Computed values

Tl2PbTe2 in R3m
functional: r2SCAN+rVV10
incompressibility: 25 GPa